DFT results

r2SCAN gives a neutral Mg monovacancy ($\mathrm{V_{Mg}}$) in MgMnO$_{3}$ ilmenite (40-site supercell) a mean radial displacement of the defect's first coordination shell (positive outward) of 0.094 Å and a largest displacement of a host atom of 0.161 Å.

PBE gives a neutral C monovacancy ($\mathrm{V_{C}}$) in ordered Ge$_{0.5}$Si$_{0.5}$C (P$\bar{4}$m2, no. 115) (32-site supercell) a mean radial displacement of the defect's first coordination shell (positive outward) of -0.039 Å and a largest displacement of a host atom of 0.130 Å.

PBEsol gives a neutral Pd vacancy in PdAu3 (I4/mmm) (32-atom cell) a mean radial displacement of the defect's first coordination shell (positive outward) of -0.033 Å and a largest displacement of a host atom of 0.035 Å.

PBE predicts that a neutral As monovacancy ($\mathrm{V_{As}}$) (site 2 of 5) in GaAl$_{5}$PAs$_{5}$ (Pm, no. 6) (24-site supercell) has a mean radial displacement of the defect's first coordination shell (positive outward) of -0.171 Å and a largest displacement of a host atom of 0.544 Å.

rev-vdW-DF2 gives neutral antisite Te on the Sb sublattice ($\mathrm{Te_{Sb}}$) in hexagonal GST (P$\bar{3}$m1, no. 164) (36-site supercell) a mean radial displacement of the defect's first coordination shell (positive outward) of 0.037 Å and a largest displacement of a host atom of 0.099 Å.

PBEsol gives a neutral O monovacancy ($\mathrm{V_{O}}$) in Ba$_{2}$ZrTiO$_{6}$ (Fm$\bar{3}$m, no. 225) (30-site supercell) a mean radial displacement of the defect's first coordination shell (positive outward) of 0.075 Å and a largest displacement of a host atom of 0.092 Å.

PBE gives neutral antisite Zn on the Sn sublattice ($\mathrm{Zn_{Sn}}$) in ZnSnPAs (R3m, no. 160) (28-site supercell) a mean radial displacement of the defect's first coordination shell (positive outward) of -0.142 Å and a largest displacement of a host atom of 0.223 Å.

PBEsol predicts that a neutral W vacancy (next to 4 Ge and 6 Si) in WGeSi (Cmmm) (36-atom cell) has a mean radial displacement of the defect's first coordination shell (positive outward) of -0.052 Å and a largest displacement of a host atom of 0.104 Å.

PBE gives a neutral Mg monovacancy ($\mathrm{V_{Mg}}$) in SrMg$_{2}$N$_{2}$ (P$\bar{3}$m1, no. 164) (30-site supercell) a mean radial displacement of the defect's first coordination shell (positive outward) of 0.215 Å and a largest displacement of a host atom of 0.255 Å.

r2SCAN+D3(BJ) gives neutral antisite Sb on the Te sublattice ($\mathrm{Sb_{Te}}$) (site 3 of 5) in BiSb$_{3}$SeTe$_{5}$ (Cm, no. 8) (30-site supercell) a mean radial displacement of the defect's first coordination shell (positive outward) of -0.090 Å and a largest displacement of a host atom of 0.178 Å.

PBEsol gives neutral antisite Ga on the B sublattice ($\mathrm{Ga_{B}}$) in GaB$_{2}$AsSb$_{2}$ (Cm, no. 8) (30-site supercell) a mean radial displacement of the defect's first coordination shell (positive outward) of 0.245 Å and a largest displacement of a host atom of 0.300 Å.

PBEsol predicts that a neutral S monovacancy ($\mathrm{V_{S}}$) (site 2 of 4) in ordered SnS$_{1.25}$Te$_{0.75}$ (Cm, no. 8) (24-site supercell) has a mean radial displacement of the defect's first coordination shell (positive outward) of 0.065 Å and a largest displacement of a host atom of 0.525 Å.